First-principles data

hübnerite (MnO$_{4}$W) was studied in r²SCANh, where its calculated direct gap E$_{g}$^dir equals 3.06 eV.